Computed values

1. soluble anhydrite (anhydrous calcium sulfate) (P6₂22, #180), absolute temperature 300 K: r²SCAN lattice thermal conductivity (a) 2.3 W/(m K), lattice thermal conductivity (b) 2.3 W/(m K), lattice thermal conductivity (c) 3.6 W/(m K) [measured: CaSO4 (Cmcm): thermal conductivity = 5.2 W/(m K) (273 K); CaSO4 (anhydrite, Cmcm): thermal conductivity = 5.15 W/(m K) (273 K)]
2. BaCaMgSbAs (Cmc2₁, #36), absolute temperature 600 K: r2SCAN+rVV10 frequency below which heat is carried in 100 nm grains (50%) 46 cm-1, frequency below which heat is carried in 100 nm grains (90%) 115 cm-1
3. pyrochlore Cu₂Hg₂SF₆: PBEsol+U (remark: has imaginary modes; without LO-TO splitting) highest zone-center phonon frequency 463 cm⁻¹
4. GeO (germanous oxide) (Pca2₁, #29), absolute temperature 300 K: r2SCAN+rVV10 median free path (heat carriers) 91 nm, median speed (heat carriers) 2.3 km/s, median lifetime (heat carriers) 34 ps
5. 6H-cadmium diiodide (P3m1, #156), absolute temperature 300 K: r2SCAN+rVV10 median speed (heat carriers along the best direction) 1.2 km/s, median lifetime (heat carriers along the best direction) 6.0 ps
6. CuNi₂TeO₆ (P1, #1): r2SCAN+U and HSE06 (remark: signs depend on the cell's orientation) piezoelectric stress coefficient (e11) 0.21 C/m², piezoelectric stress coefficient (e12) -0.12 C/m², piezoelectric stress coefficient (e13) 0.09 C/m², piezoelectric stress coefficient (e14) 0.06 C/m², piezoelectric stress coefficient (e15) -0.15 C/m², piezoelectric stress coefficient (e16) -0.08 C/m²
7. tuite (tricalcium orthophosphate), electron carriers: r2SCAN + SOC Seebeck coefficient at 900 K (doping 1e+18 per cm³) -765 μV/K, Seebeck coefficient at 900 K (doping 1e+19 per cm³) -567 μV/K, Seebeck coefficient at 900 K (doping 1e+20 per cm³) -370 μV/K, Seebeck coefficient at 900 K (doping 1e+21 per cm³) -180 μV/K
8. Cu3TaTe4 (P-43m): HSE06 + SOC undoped Seebeck coefficient (900 K) 398 μV/K
9. BaGaAlS4 (P4/nbm), at 300 K: r2SCAN+rVV10 median speed (heat carriers along the best direction) 2.9 km/s, median lifetime (heat carriers along the best direction) 4.6 ps
10. Y₂ScIn₃Te₆ (C2/m, #12), electron carriers: r2SCAN + SOC (remark: The undoped crystal's own electrons and holes change the coefficient by 10 μV/K or more up to 10²⁰ per cm³ at 300 K, up to 10²¹ at 600 K and up to 10²¹ at 900 K, and the second set's often at heavier doping and lower temperature too. Those values hang on the overlap, and on giving electrons and holes the same relaxation time. r2SCAN can close a real gap. HSE06 gives these bands no gap) Seebeck coefficient at 900 K (doping 1e+18 per cm³) 2 μV/K, Seebeck coefficient at 900 K (doping 1e+19 per cm³) -3 μV/K, Seebeck coefficient at 900 K (doping 1e+20 per cm³) -41 μV/K, Seebeck coefficient at 900 K (doping 1e+21 per cm³) -104 μV/K
11. Mg5Pd10Si16 (F-43m): r2SCAN + SOC (remark: The undoped crystal's own electrons and holes change the coefficient by 10 μV/K or more up to 10²¹ per cm³ at 300 K, up to 10²¹ at 600 K and up to 10²¹ at 900 K, and the second set's often at heavier doping and lower temperature too. Those values, of which some even have their sign reversed, hang on the overlap, and on giving electrons and holes the same relaxation time. HSE06 gives these bands no gap) undoped Seebeck coefficient (300 K) -73 μV/K, undoped Seebeck coefficient (600 K) -51 μV/K, undoped Seebeck coefficient (900 K) -44 μV/K
12. SrPtO3 (Cmcm): r²SCAN calculated least direct gap 1.42 eV, calculated band gap with spin-orbit coupling 1.44 eV
13. CuAl₂AsSe₂ (I4̄m2, #119), absolute temperature 600 K: r²SCAN frequency below which heat is carried in 100 nm grains (50%) 66 cm-1, frequency below which heat is carried in 100 nm grains (90%) 135 cm-1
14. RuAl6 (Cmcm): r²SCAN mean phonon frequency (Ru) 186 cm-1, mean phonon frequency (Al) 251 cm-1
15. Ca₂AgRh₃O₈ (R3m, #160): r²SCAN (remark: without LO-TO splitting) highest zone-center phonon frequency 615 cm⁻¹
16. AgMg₂InTe₄ (I4̄2m, #121), absolute temperature 300 K: r2SCAN+rVV10 lattice thermal conductivity (a) 2.6 W/(m K), lattice thermal conductivity (b) 2.6 W/(m K), lattice thermal conductivity (c) 2.4 W/(m K)
17. wurtzite indium monophosphide (P6₃mc, #186): HSE electronic permittivity 8.80, refractive index 2.97, birefringence 0.044, reflectance below the gap 0.246, electronic polarisability 8.79 Å³ per formula unit [measured: InP (F-43m): electronic permittivity = 9.6 (300 K); InP (phase not stated): refractive index = 3.1 (photonic waveguide material)]
18. CsIn₃O₅ (Pnma, #62): r²SCAN rms displacement at 298 K (Cs, a) 0.140 Å, rms displacement at 298 K (Cs, b) 0.096 Å, rms displacement at 298 K (Cs, c) 0.136 Å, rms displacement at 298 K (In, a) 0.089 Å, rms displacement at 298 K (In, b) 0.073 Å, rms displacement at 298 K (In, c) 0.083 Å
19. Y4C3 (I-43d), at 600 K: r²SCAN frequency below which heat is carried (50%) 104 cm-1, frequency below which heat is carried (90%) 226 cm-1
20. Pb3O4 (P42/mbc), holes: r2SCAN + SOC Seebeck coefficient at 300 K (doping 1e+18 per cm³) 646 μV/K, Seebeck coefficient at 300 K (doping 1e+19 per cm³) 449 μV/K, Seebeck coefficient at 300 K (doping 1e+20 per cm³) 258 μV/K, Seebeck coefficient at 300 K (doping 1e+21 per cm³) 96 μV/K
21. beta′-Ni₂TiAl: r²SCAN resistivity at 300 K 42.0 μΩ cm
22. Ag₂SiTe₃ (Cmc2₁, #36): r2SCAN+rVV10 and r2SCAN mean longitudinal polar phonon 22 meV
23. rocksalt sodium fluoride (Fm3̄m, #225), electron carriers: r2SCAN + SOC Seebeck coefficient at 300 K (doping 1e+18 per cm³) -421 μV/K, Seebeck coefficient at 300 K (doping 1e+19 per cm³) -229 μV/K, Seebeck coefficient at 300 K (doping 1e+20 per cm³) -77 μV/K
24. ZrSiTe4 (Cmc21): r2SCAN+rVV10 rms displacement along one axis at 298 K (Zr) 0.088 Å, rms displacement along one axis at 298 K (Si) 0.100 Å, rms displacement along one axis at 298 K (Te) 0.104 Å